First-principles data

* neutral Os atom interacting with a neutral Pt atom in vacuum, lowest unrestricted SCF solution located: scalar-relativistic ωB97M-V (remark: unlike r2SCAN's) net number of unpaired spins (1 Å apart) 2, net number of unpaired spins (1.2 Å apart) 0.00
* *CF4 → *CF3 + *F over Cu(111): rev-vdW-DF2 (remark: this method missed its lab check) activation barrier from the adsorbed reactant 1.81 eV, energy of the transition state relative to the gas-phase reactant 1.68 eV
* Σ29(423)[11-2] symmetric tilt GB in fcc Rh: DFT-r2SCAN radius of the largest interstitial hole, to the nearest nucleus 2.19 Å
* c-silicon, (Sn_Si + Zn_Si) complex, charge -1, spin 1/2, about C3v symmetry, nucleus: Si with 3 Si at 2.34 to 2.35 Å and 1 Sn at 2.53 Å, 2.53 Å from the atom with the most spin, mean of 3 alike: DFT-HSE06 net spin on the atom (in its Voronoi cell) 0.035 electrons, net p spin on the atom (in its PAW sphere) 0.010 electrons, net d spin on the atom (in its PAW sphere) 0.003 electrons